Computed values

DFT-LDA predicts that the (111) cubic Ru surface [Fm-3m] (13.2 Å film) has a density of states within about 0.2 eV of the Fermi level of 1.327 states/eV per atom.